Task: estimate the r2SCAN result for FeNi2Ge3 in Pnma.
Answer: cohesive energy per atom 4.41 eV per atom and density of states at the Fermi level 0.393 per eV per atom

Q: What does r2SCAN+rVV10 give for Y$_{6}$TiF$_{22}$ (yttrium titanium fluoride) in P-1, #2?
A: The cohesive energy per atom is 6.10 eV per atom.

Task: estimate the r2SCAN result for SnSi$_{6}$ (tin silicide) in P2$_{1}$/m, #11.
Answer: cohesive energy per atom 4.43 eV per atom

Task: estimate the r2SCAN result for NiAl$_{3}$Ge (nickel aluminum germanide) in R3m, #160.
Answer: cohesive energy per atom 4.08 eV per atom and density of states at the Fermi level 0.261 per eV per atom

Task: estimate the r2SCAN result for ScO$_{2}$ (scandium oxide) in P4$_{2}$/nmc, #137.
Answer: cohesive energy per atom 6.11 eV per atom

Task: estimate the r2SCAN result for Zr$_{3}$PbC$_{2}$ (zirconium lead carbide) in P6$_{3}$/mmc, #194 (no spin).
Answer: cohesive energy per atom 6.72 eV per atom and density of states at the Fermi level 0.212 per eV per atom

Task: estimate the r2SCAN result for NiZrWN$_{4}$ (nickel zirconium tungsten nitride) in P2/c, #13.
Answer: cohesive energy per atom 6.05 eV per atom